PET-MAD-S 1.6 (machine-learned potential) run on Ta2Pd3Ru3Si4 (space group I4/mmm) finished: arithmetic mean of the Voigt and Reuss shear moduli = 71.58 GPa, E_Hill = 194.2 GPa, highest Γ-point phonon frequency of the simulation cell = 371.8 cm-1, excess enthalpy over a mechanical mixture of P4/mmm TaRu3Si2 and P4/mmm TaPd3Si2 = 51.69 meV/atom, Hill-averaged Poisson ratio = 0.356, polycrystalline P-wave velocity = 5.419 km s⁻¹
PET-MAD-S 1.6 (machine-learned potential) run on Zn2GeSiSbP3 (space group P1) finished: arithmetic mean of the Voigt and Reuss shear moduli = 43.87 GPa, E_Hill = 109.2 GPa, Hill-averaged Poisson ratio = 0.245, polycrystalline P-wave velocity = 5.465 km s⁻¹, transverse sound velocity vt of the polycrystalline aggregate = 3.177 km s⁻¹, Debye temperature derived from elastic moduli = 378.6 K
MACE-MPA-0 (machine-learned potential) run on Hf2ZrTaN4 (space group P3m1) finished: arithmetic mean of the Voigt and Reuss shear moduli = 152.4 GPa, E_Hill = 387.6 GPa, C11 = 504.0 GPa, C12 = 171.9 GPa, C13 = 170.7 GPa, C33 = 507.6 GPa
PET-MAD-S 1.6 (machine-learned potential) run on SnGe3Se8 (space group P-4) finished: arithmetic mean of the Voigt and Reuss shear moduli = 12.21 GPa, E_Hill = 30.27 GPa, C11 = 33.11 GPa, C12 = 2.68 GPa, C13 = 20.90 GPa, C33 = 38.20 GPa
PBEsol run on SrCaMo2O8 (space group I-4) finished: arithmetic mean of the Voigt and Reuss shear moduli = 34.51 GPa, E_Hill = 89.90 GPa, highest Γ-point phonon frequency of the simulation cell = 886.5 cm-1, excess enthalpy over a mechanical mixture of I41/a SrMoO4 and I41/a CaMoO4 = 7.241 meV/atom, Hill-averaged Poisson ratio = 0.302, polycrystalline P-wave velocity = 5.167 km s⁻¹
PET-OMAD-S (machine-learned potential) run on CuIn2AsTe2 (space group I-4m2) finished: arithmetic mean of the Voigt and Reuss shear moduli = 20.16 GPa, E_Hill = 53.32 GPa, C11 = 81.84 GPa, C12 = 26.35 GPa, C13 = 42.07 GPa, C33 = 66.42 GPa
PBEsol run on Fr2K2Br3Cl (space group Pm) finished: arithmetic mean of the Voigt and Reuss shear moduli = 6.62 GPa, E_Hill = 17.11 GPa, highest Γ-point phonon frequency of the simulation cell = 123.0 cm-1, excess enthalpy over a mechanical mixture of R-3m FrKCl2 and R-3m FrKBr2 = 3.085 meV/atom, Hill-averaged Poisson ratio = 0.293, polycrystalline P-wave velocity = 2.347 km s⁻¹
PBEsol run on In2Al2AsSb3 (space group P3m1) finished: arithmetic mean of the Voigt and Reuss shear moduli = 24.35 GPa, E_Hill = 62.95 GPa, C11 = 85.60 GPa, C12 = 37.39 GPa, C13 = 26.79 GPa, C33 = 102.8 GPa